Simulation summary

Formula; Symmetry; Case; Functional; Remark; Result
α-cristobalite SiO2(101) with 4.9 Si-CH3 per nm²; -; "band of the Si-C stretch of CH3 bonded to Si (mixed with the motion of the slab's own bonds; 8 modes per cell), 1.6 nm² cell"; rev-vdW-DF2; -; mean internuclear distance r of the bonds taking part in the stretch 1.854 Å
Si(111), with one Cl on each top Si atom; -; "etch step Cl2(g) → Cl (held as an anion, near the surface but with no covalent bond to it) + Cl (on its neighbour Si and the site's own Si), with the surface's Si-Si (the named bond) parted (the first reaction of Cl2 near the Si-Si back bond of (*Si)2SiCl2; once the site has reacted with 1 Cl2), 1.15 nm² cell"; r2SCAN+rVV10; "this method missed its lab check on barriers; an adsorbed atom starts beneath the surface; another bond may react more easily; includes the strain of a crowded layer"; "E(TS) − E(adsorbed state) 1.25 eV; transition-state energy relative to the separated reactants 1.05 eV; Eb,rev 1.35 eV; overall barrier (largest rise from any state to a later one) 1.25 eV"
β-Si3N4(0001) surface with 6.0 NH2/nm² and 6.0 NH/nm²; -; reaction N-H* + SiMe3(NHSiMe3) → N-SiMe2(NHSiMe3)* + CH4 (first ligand exchange), simulation cell of area 1.50 nm²; transition-state theory on HSE06-D3(BJ)//r2SCAN+rVV10 with a CCSD(T) cluster correction; r2SCAN+rVV10 missed its lab check on barriers; "decadic logarithm of the unimolecular rate constant (s⁻¹) for reaction of the adsorbed complex at 100 °C -19.8; decadic logarithm of the unimolecular rate constant (s⁻¹) for reaction of the adsorbed complex at 200 °C -13.2; decadic logarithm of the unimolecular rate constant (s⁻¹) for reaction of the adsorbed complex at 300 °C -8.9; decadic logarithm of the unimolecular rate constant (s⁻¹) for reaction of the adsorbed complex at 400 °C -5.9"
amorphous InGaZnO4 (cooled at 270 K/ps); -; "O atom (bonded to 1 In and 2 Ga; 3.05 Å from the defect) at interstitial H (charge +1; as a hydroxyl; nearest metals Ga at 2.3 Å, Zn at 2.5 Å, Zn at 2.7 Å, In at 2.8 Å and In at 3.5 Å)"; HSE06 on r2SCAN geometries; "such values missed their lab check; a learned potential made the glass; includes a lasting rearrangement of the glass"; C_Q(¹⁷O) 5.75 MHz
VSi2; P6222; off-center substitutional H at the Si site; RPBE + defect scattering theory; "not checked against measurements; only the initial slope, as a whole at.% may add far less; another form has nearly the same energy"; Δρ0,avg/c in the dilute limit 37.8 μΩ cm per at.%
*SiHF3 → *SiF3 + *H over Rh(111); -; -; RPBE//rev-vdW-DF2; not checked against measurements; reaction energy at infinite separation of the adsorbed species -1.06 eV
Mo(NH)Br2_ads → MoBr2_ads + NH_ads on Mo2N(001) (β phase, Mo/N surface termination); -; -; harmonic transition-state theory on optB88-vdW//rev-vdW-DF2; "the same calculation in rev-vdW-DF2 missed its lab check on barriers; the saddle has no imaginary mode on a rigid slab"; "base-10 logarithm of the forward reaction rate constant in s⁻¹ at 200 °C 6.1; base-10 logarithm of the forward reaction rate constant in s⁻¹ at 300 °C 7.4; base-10 logarithm of the forward reaction rate constant in s⁻¹ at 400 °C 8.3; lg(k_rev/s⁻¹) at 300 °C, site-normalised, unit coverages 4.7"
AlN(10-10), with one NH2 on each top Al and one H on each top N, after adsorbing 8.6 HF per nm²; -; removal of one surface atom as NH3(g), cell area 0.93 nm²; RPBE//r2SCAN+rVV10; "not checked against measurements; a rebuilt layer, which a real surface needn't reach; an upper bound"; removal energy at the easiest site found, with any ligands taken from the surface 0.57 eV